First-principles data

Within PBEsol, off-center Hf on Co's site in CoSi2 (Fm-3m) (remark: not checked against measurements) is found to have a relative formation energy of Hf (most stable site = 0) under extreme Co-rich conditions, at which a native defect forms at no energy cost of 1.85 eV, a relative formation energy of Hf (most stable site = 0) under extreme Si-rich conditions, at which a native defect forms at no energy cost of 1.00 eV and a relative formation energy of Hf (most stable site = 0) at chemical potentials midway between the two limits of 1.42 eV.